DFT (PBEsol) gives orthorhombic AgAs₂BaFe (F222) (remark: doubtful: it includes the strain energy of another functional's geometry) a formation energy of -0.43 eV per atom.
PET-MAD-S 1.6 (machine-learned potential) predicts that monoclinic ordered Zr₀.₅Hf₀.₅Si₀.₅Ge₀.₅ (Pm) has a formation energy of -0.84 eV per atom.
DFT (PBE) predicts that cubic perovskite O₃PbSn has a formation energy of -1.28 eV per atom.
DFT (PBE) gives 51R-SiC (R3m) (remark: doubtful: it includes the strain energy of another functional's geometry) a formation energy of -0.27 eV per atom. As measured, SiC (phase not stated) has a formation enthalpy of -65.3 kJ/mol, or -0.338 eV/atom (298 K, marked uncertain).
DFT (r2SCAN) predicts that HfSiC2 (P3m1) (remark: doubtful: it includes the strain energy of another functional's geometry) has a formation energy of -0.19 eV per atom.
PBE+U gives monoclinic O₈SrV₂Zr (C2/m) a formation energy of -3.02 eV per atom.
DFT (PBE) predicts that orthorhombic ordered Sn₀.₅Ge₀.₅OSe (Cmmm) has a formation energy of -0.60 eV per atom.
DFT (LDA) gives cubic ordered SrZr₀.₅Ti₀.₅O₃ (Fm3̄m) a formation energy of -3.63 eV per atom.
DFT (PBE) predicts that rhombohedral ordered CdSe₀.₅Te₀.₅ (R3m) has a formation energy of -0.50 eV per atom.
PET-MAD-S 1.6 (machine-learned potential) gives trigonal ordered MoSe₀.₅Te₁.₅ (P3m1) (remark: doubtful: it includes the strain energy of another functional's geometry) a formation energy of -0.39 eV per atom.
PET-MAD-S 1.6 (machine-learned potential) gives Ga2AlP2Sb (Imm2) a formation energy of -0.40 eV per atom.
DFT (r2SCAN) gives monoclinic AlO₆ScY₂ (Cm) (remark: doubtful: it includes the strain energy of another functional's geometry) a formation energy of -3.59 eV per atom.
DFT (LDA) gives trigonal AlBPSb (P3m1) a formation energy of -0.09 eV per atom.
vdW-DF-cx predicts that Lu4IrAuAg2 (R-3m) has a formation energy of -0.65 eV per atom.
DFT (r2SCAN) predicts that tetragonal Br₄FeRb (P4/mmm) has a formation energy of -1.16 eV per atom.
DFT (LDA) gives trigonal BaK₂MgO₈P₂ (P3̄m1) (remark: doubtful: it includes the strain energy of another functional's geometry) a formation energy of -2.88 eV per atom.
PBE+U gives orthorhombic CdEu₂Si₃ (Fddd) a formation energy of -0.41 eV per atom.
PBE+D3(BJ) predicts that BiVAs2Cl2 (Pm) has a formation energy of -0.38 eV per atom.
DFT (PBE) gives rhombohedral HfMnO₃ (R3c) (remark: not the ground state) a formation energy of -2.77 eV per atom.
MACE-MPA-0 (machine-learned potential) gives monoclinic AlO₆Y₃ (Cm) a formation energy of -3.39 eV per atom.
DFT (PBE) predicts that monoclinic AsB₃Ga₃N₅ (Cm) (remark: doubtful: it includes the strain energy of another functional's geometry) has a formation energy of -0.16 eV per atom.
MACE-MPA-0 (machine-learned potential) gives PbSrHf2O6 (I-42m) a formation energy of -3.14 eV per atom.
DFT (PBE) predicts that MoTaSTe3 (P3m1) (remark: doubtful: it includes the strain energy of another functional's geometry) has a formation energy of -0.44 eV per atom.
DFT (LDA) predicts that orthorhombic AlGaInP₃ (C222₁) (remark: doubtful: it includes the strain energy of another functional's geometry) has a formation energy of -0.39 eV per atom.
DFT (PBE) predicts that monoclinic Au₃RbS₂ (C2/m) has a formation energy of -0.33 eV per atom.
DFT (PBEsol) gives Tl3IrF6 (Fm-3m) (remark: doubtful: it includes the strain energy of another functional's geometry) a formation energy of -1.54 eV per atom.
MACE-MPA-0 (machine-learned potential) predicts that rhombohedral HgSe₂Sn (R3̄m) has a formation energy of -0.27 eV per atom.
DFT (LDA) gives rhombohedral HgPbSeTe (R3m) (remark: doubtful: it includes the strain energy of another functional's geometry) a formation energy of -0.24 eV per atom.
DFT (LDA) predicts that monoclinic ordered Mg₀.₅Zn₀.₅Br₂ (P2/m) (remark: doubtful: it includes the strain energy of another functional's geometry) has a formation energy of -1.45 eV per atom.
MACE-MPA-0 (machine-learned potential) predicts that rhombohedral PtTe (R3̄m) (remark: doubtful: it includes the strain energy of another functional's geometry) has a formation energy of -0.37 eV per atom.
MACE-MPA-0 (machine-learned potential) predicts that orthorhombic ordered CaZr₀.₅Ti₀.₅O₃ (Pmm2) has a formation energy of -3.27 eV per atom.
DFT (PBE) predicts that CaPbS2 (R-3m) has a formation energy of -1.34 eV per atom.